[r2SCAN + harmonic transition-state theory on rescaled RPBE geometries and vibrations] Co (P63/mmc), P migration by the interstitial mechanism, ferromagnetic, in the fastest direction, within the (001) plane, under 1 bar each of PH3 and H2, as if the solution stayed dilute and no compound formed (remark: not checked against measurements; this functional tends to overestimate metals' moments): log10 permeability in atoms/(m·s) at 100 °C = -9.4, log10 permeability in atoms/(m·s) at 400 °C = 5.3, log10 permeability in atoms/(m·s) at 800 °C = 12.4
[r2SCAN+rVV10] bare TiN(100), Cl atom (in ClGa; bonded to Ga, and to Ti of the surface) of reacted GaCl3 (split into ClGa (on Ti) and 2 × Cl (on Ti)), coverage 0.86 per nm² (remark: other products may be lower): chlorine–gallium bond length = 2.51 Å, adsorbate–surface Cl–Ti bond length = 2.49 Å, vertical distance above the highest heavy atom of the adsorbate-free surface = 2.4 Å
[rev-vdW-DF2//r2SCAN+rVV10] otherwise bare GaN(10-10), reaction GaCl3(g) + NH2* → NH(GaCl2)* + HCl(g) (exchange with a surface group; the two bonds swap partners) at a surface Ga atom, neighbouring N atom carrying H, lateral cell area 1.32 nm² (remark: not checked against measurements): adsorption energy before reaction, E(adsorbed) − E(separated) = -2.53 eV
[harmonic transition-state theory on r2SCAN+rVV10//rev-vdW-DF2] dissociation of adsorbed RhF6 into adsorbed RhF5 and F on Zn-precovered Rh(111) (15.9 Zn atoms per nm²), lateral cell area: 1.01 nm² (remark: the same calculation in rev-vdW-DF2 missed its lab check on clean surfaces' barriers; the slab's lower magnetic state isn't used; may be too fast, as any rise to the separated fragments isn't counted; further bonds break past the saddle): reactive sticking coefficient at 300 °C (log10) = 0.0
[HSE06 on r2SCAN geometries] a-InGaO (In:Ga = 1:2), O atom (neighbours Ga at 1.91 Å (which has 4 O), Ga at 1.96 Å (5 O), In at 2.15 Å (4 O); 5.92 Å from the defect) at an O vacancy holding one H (charge 0; as H on metal; the missing O was bonded to 3 Ga; nearest metals Ga at 1.6 Å, Ga at 2.2 Å, Ga at 2.6 Å, Ga at 2.8 Å and Ga at 3.1 Å) (remark: a learned potential made the glass; this form is never the stable one in HSE06): s-orbital spin population in the atom's PAW sphere = 0.006 electrons, p-orbital spin population in the atom's PAW sphere = 0.065 electrons
[LAK on r2SCAN geometries] a-InGaO (In:Ga = 1:1), O atom (bonded to 2 In and 1 Ga; 2.37 Å from the defect) at an O vacancy holding one H (charge +1; as H on metal; the missing O was bonded to 2 In and 2 Ga; nearest metals Ga at 1.6 Å, In at 2.2 Å, In at 2.3 Å, Ga at 2.6 Å and Ga at 3.6 Å) (remark: such values missed their lab check; a learned potential made the glass): ¹⁷O quadrupolar coupling constant C_Q = 4.51 MHz
[RPBE] bcc Mo (perfect crystal), normal tension on (110) at 0 K, lateral lattice clamped, no shear, smallest repeating cell (slip-free) (remark: not checked against measurements): ideal tensile strength σ_max (peak normal stress) = 40.9 GPa
[transition-state theory on HSE06-D3(BJ)//r2SCAN+rVV10] (0001) face of beta-Si3N4 carrying 6.0 NH2 and 6.0 NH groups per square nanometer, etch step (*N)2(*NH)Si(OH) + HCl(g) → (*N)2(*NH)SiCl + H2O(g) (HCl replacing OH), 1.50 nm² slab model (remark: r2SCAN+rVV10 missed its lab check on barriers; a higher saddle may lie on the way): log10 of the reaction rate per free site in s⁻¹ from the gas phase at 1 Torr and 250 °C = -12.3, log10 of the reaction rate per free site in s⁻¹ from the gas phase at 1 Torr and 600 °C = -6.2
[DD-PBE0 on HSE06 geometries] cubic yttrium oxide (Ia-3), point defect Cu_Y, charge +1, spin 1/2, on the Y site with 6 O at a mean 2.28 Å, about C1 symmetry, nucleus: Y with 6 O at 2.21 to 2.44 Å, 2.33 Å from the atom with the most spin (remark: hardly checked against measurements for such a metal; the isotropic part lacks core polarization): A_iso(⁸⁹Y) = 6.01 MHz, ⁸⁹Y dipolar hyperfine coupling constant T (A∥ = A_iso + 2T) = 0.20 MHz
[r2SCAN] a-InZnO (In:Zn = 5:1), Zn atom (neighbours O at 1.95, 2.05, 2.05 and 2.19 Å; H at 1.89 Å; nearest metal In at 3.06 Å; 1.89 Å from the defect) at an O vacancy holding one H (charge +1; as H on metal; the missing O was bonded to 3 In and 1 Zn; nearest metals In at 1.8 Å, In at 2.0 Å, Zn at 2.2 Å, In at 2.4 Å and In at 3.4 Å) (remark: not checked against measurements; a learned potential made the glass; includes a lasting rearrangement of the glass; without the cell's charged background, about 0.2 eV higher per unit of positive charge; with the core hole its sign may differ): initial-state chemical shift of the Zn 1s binding energy from its mean in the defect-free film = 0.64 eV, Zn 1s binding energy shift in the initial-state approximation, relative to the same atom without the defect = 0.34 eV
[r2SCAN+rVV10] short-circuited TiN(111)/HfO2(001)/TiN(111) capacitor with a polar Pca2_1 film and Ti-terminated electrodes, 8 cation planes thick, rock-salt TiN strained to fit the film, abrupt single-domain model, polarization counted from cubic fluorite, with 1/2 F added for each outermost cation at its top interface, polarized toward the top interface (remark: not checked against measurements): P_⊥ (E = 0, mid-film structure, vs. cubic fluorite) = 51.8 μC/cm², D-field in the middle of the film = 51.0 μC/cm², out-of-plane strain at the film center relative to bulk with the same in-plane lattice parameters = 0.0 %, mean cation–anion relative polar displacement along the plane normal in the bulk = 0.29 Å
[optB86b-vdW on r2SCAN geometries] AlTa2C (P63/mmc), point defect Li_Ta (remark: not checked against measurements): solution energy of Li relative to bulk Li and bulk Ta = 1.49 eV
[r2SCAN with HSE06 band edges] wurtzite beryllium oxide, point defect Ar_i, optimal growth conditions for doping, Ar at 0 eV on a chemical-potential scale where the pure element is 0 (remark: a lower state may be missing; not checked against measurements): charge-state +1 formation energy (E_F at the VB maximum) = 9.97 eV, charge-state 0 formation energy (E_F at the VB maximum) = 12.84 eV, charge-state -1 formation energy (E_F at the VB maximum) = 21.04 eV, charge-state -2 formation energy (E_F at the VB maximum) = 29.02 eV, charge-state -3 formation energy (E_F at the VB maximum) = 38.85 eV, formation energy (E_F = E_g/2) = 12.84 eV
[RPBE on r2SCAN geometries] tungsten (Pm-3n), Be_i migration (remark: the same calculation in r2SCAN missed its lab check): maximum saddle-point energy along the path, referenced to the guest atom on a substitutional site = 2.79 eV
[optB86b-vdW on r2SCAN geometries] hafnium carbide (Fm-3m), vacancy-assisted calcium migration, Hf-site substitutional–vacancy pair, vacancy also on the Hf site (remark: not checked against measurements; an upper bound; a lower path may be missing; activation energies built on it missed their lab check): migration barrier in all three dimensions = 5.01 eV, highest transition-state energy among the impurity hops, referenced to the ground-state impurity–vacancy complex = 4.18 eV
[RPBE on rescaled r2SCAN geometries] zirconium diboride (P6/mmm), one Cl atom captured by the Zr monovacancy, Cl coordinated by 4 B and 2 Zr (remark: not checked against measurements): interstitial Cl–vacancy binding energy without zero-point correction (positive = attractive) = 7.05 eV, E_b(Cl–vacancy) for interstitial Cl (positive = bound, incl. r²SCAN ZPE) = 7.10 eV
[optB86b-vdW on r2SCAN geometries] trinickel silicide (Pm-3m), vacancy-assisted osmium migration, at a Ni lattice site with a paired Ni vacancy, rich limits bounded by the pure elements or by spontaneously forming vacancies, no competing compounds included (remark: the same calculation in r2SCAN missed its lab check; diffusion in real samples may be far faster): activation energy of diffusion with equilibrium vacancies, Ni-rich = 2.62 eV, activation energy of diffusion with equilibrium vacancies, Si-rich = 2.02 eV
[r2SCAN+rVV10] polar Pca2₁ phase of HfO2 with 6.25 cat.% La and 6.25 cat.% Nb, (001) layer under equibiaxial strain of +2%, one Hf28La2Nb2O64 special quasi-random cell, domain-wall-free switching through Pbcm with oxygen displaced across the cation layers (remark: not checked against measurements): activation barrier for ferroelectric switching = 162.8 meV per formula unit, total energy change on polarization reversal with the dopant configuration frozen = 1.8 meV per formula unit, P_s along c (ΔP/2) = 72.4 μC/cm²
[r2SCAN+rVV10//rev-vdW-DF2] the reaction SiH3CH3* → CH3* + SiH3* on Si-terminated PtSi(011) (axes b < a < c) precovered with 6.3 Cl per nm², 1.58 nm² cell (remark: the same calculation in rev-vdW-DF2 missed its lab check on clean surfaces' barriers; only an estimate, as no saddle converged): saddle-point energy with respect to the gaseous reactant = 1.93 eV
[r2SCAN] amorphous 1:4:1 indium-gallium-zinc oxide, Ga atom (bonded to 5 O; to 4 O without the defect; 3.27 Å from the defect) at interstitial H (charge -1; as a hydroxyl; nearest metals Ga at 2.4 Å, Ga at 2.7 Å, In at 2.8 Å, In at 3.0 Å and Ga at 3.1 Å) (remark: such values missed their lab check; a learned potential made the glass; metals trap two of the electrons, and in HSE06 such forms are almost never as stable as charge +1; the sign means little, as η is near 1): quadrupole interaction constant C_Q of the ⁷¹Ga nucleus = -16.1 MHz, EFG asymmetry parameter η = 0.97
[B3LYP-D4/C-PCM with 12 explicit outer waters] water-solvated [Ce(C2H5O7P2)(OH)(H2O)4] complex, dodecahedral, singlet, ligand bound by 3 phosphoryl O, protonated at alcohol O and phosphoryl O; ligand, in any protonation state: 1-hydroxyethane-1,1-diphosphonate: average bond distance between Ce and the phosphoryl O of the ligand = 2.393 Å, average Ce–O distance to the hydroxo ligands = 2.157 Å, mean bond length ⟨Ce–O_w⟩ = 2.503 Å, number of hydrogen bonds donated to outer-sphere water molecules = 9, no. of H-bonds accepted from outer H₂O = 9
[optB88-vdW//rev-vdW-DF2] Al(Me-amd)I2 adsorbed on Al-terminated Ni2Al3(10-11), Me-amd: N,N'-dimethylacetamidinate (remark: the same calculation in rev-vdW-DF2 missed its lab check; an adsorbate has partly split; some starts fell apart, so it may be short-lived): surface binding energy of the adsorbate, E_b (negative if bound) = -2.88 eV, formation energy w.r.t. Al(s) + CH4(g) + NH3(g) + HI(g) + H2(g) = -2.01 eV
[r2SCAN ΔSCF on r2SCAN+rVV10 geometries] bare NiSi(010), in the setting Pnma, whose b is the shortest axis, O atom (bonded to C; one of 2 alike) of intact adsorbed CoCp(CO)2, coverage 0.89 per nm² (remark: not checked against measurements; the thin slab distorts; the surface is metastable, as it has a lower form; partly dissociated, with a bond stretched by over 18%): ΔE_B(O 1s) + Φ(adsorbate-free surface), relative to gaseous (C5H5)Co(CO)2, O bonded to C = -2.53 eV, initial-state part of the O 1s shift (relative to O bonded to C in gaseous CoCp(CO)2, after adding the adsorbate-free surface's work function) = 0.15 eV
[HSE06] V_Si near the interface of SiO2 on polar 4H-SiC surfaces (interface model 4), 4H-SiC(000-1)/SiO2, C face, interface 2, 6.4 Å inside the SiC, site coordination 4 C (remark: one site in one model; one charge is only metastable; this method missed its lab check): thermodynamic charge-state transition energy (-3/-4) measured from the valence band top of 4H-SiC = 3.27 eV, -3/-4 charge-transition level with respect to the 4H-SiC CBM, positive below it = -0.14 eV, E_t − E_v (-3/-4), a-SiO2 = 5.81 eV, thermodynamic transition level (-3/-4), energy below the conduction band minimum of amorphous SiO2 = 1.66 eV